DFT results

## Rh2Pt [P-3m1], Ag substituting for Pt, 1 in 9
r²SCAN+SOC results
density of states N(E) averaged over approximately EF ± 0.4 eV: 1.449 states/eV per atom

## L12 PdCu3 [Pm-3m], Bi substituting for Pd, 1 in 8
r2SCAN meta-GGA results
density of states N(E) averaged over approximately EF ± 0.4 eV: 0.291 states/eV per atom